DFT results

monoclinic W6Ti3Hf5 (Pm) | PET-OMat-S (machine-learned potential) | K0 152 GPa
tetragonal AlGa4Ir (I4/mcm) | PET-MAD-S 1.6 (machine-learned potential) | K0 102 GPa
monoclinic AlScY6N8 (P2/m) | SevenNet-l3i5 (machine-learned potential) | K0 163 GPa
cubic Fe3MoTe4 (P-43m) | MACE-MPA-0 (machine-learned potential) | K0 17 GPa
hexagonal Mg5Na (P6/mmm), constrained to the SrMg5 lattice | DFT (PBEsol) | K0 24 GPa
tetragonal MoGd2O2 (I4/mmm) | PET-OMat-S (machine-learned potential) | K0 39 GPa
cubic Zn3PtBa (Pm-3m) | HSE06 hybrid DFT | K0 66 GPa
cubic CdNi2Sc (Fm-3m), constrained to the ScPd2Cd lattice | SevenNet-l3i5 (machine-learned potential) | K0 51 GPa
tetragonal Hg3AuCa (I4mm) | PET-OMat-S (machine-learned potential) | K0 40 GPa
MgCd2HgSe4 (P3m1) | r2SCAN meta-GGA | K0 51 GPa
hexagonal Bi2Ga2Ca (P63/mmc) | DFT (PBEsol) | K0 41 GPa
orthorhombic Pb2SrTe3 (Immm) | DFT-LDA | K0 47 GPa
trigonal InBP2 (P3m1) | PET-OMat-S (machine-learned potential) | K0 84 GPa
SrSnSe2 (P4/mmm) | DFT (PBEsol) | K0 51 GPa
SrPtCuGa2 (P4/nmm) | PET-MAD-S 1.6 (machine-learned potential) | K0 84 GPa
trigonal Al2Nb4CN (P-31m) | PET-OMat-S (machine-learned potential) | K0 166 GPa
trigonal V2LiNaS4 (P-3m1) | PET-OMAD-S (machine-learned potential) | K0 83 GPa
simple cubic As | rVV10 (remark: doubtful) | K0 72 GPa; vs measured: As (R-3m): bulk modulus 59 GPa
CsRbI2O6 (Pm) | MACE-MPA-0+D3(BJ) (machine-learned potential) | K0 24 GPa
trigonal TiSn2S6 (P-31m) | rev-vdW-DF2 | K0 35 GPa
rhombohedral Ga3B4N6As (R3m) | PET-MAD-S 1.6 (machine-learned potential) | K0 221 GPa
cubic NpP (Fm-3m) | DFT (PBEsol) | K0 104 GPa
monoclinic HgPbBaO2Cl2 (Cm) | r2SCAN meta-GGA | K0 36 GPa
tetragonal In2MgSiN4 (I-42m) | DFT (PBEsol) | K0 154 GPa